{"formula": "Mo(110) slab with a p(2×1) array of O adatoms in threefold-coordinated hollows (½ monolayer)", "case": "surface Mo atom (bonded to O and 10 Mo, and to C of the adsorbate; 1.2 Å below the adsorbate-free surface's top heavy atom) beside intact adsorbed CO2, at a coverage of 0.89/nm²", "xc": "PBEsol ΔSCF on r²SCAN+rVV10 geometries", "core-level Mo 3d5/2 binding energy (from the Fermi level, calibrated to one measured line) [eV]": 227.85, "core-level Mo 3d5/2 binding-energy shift (relative to the substrate's own line) [eV]": -0.05}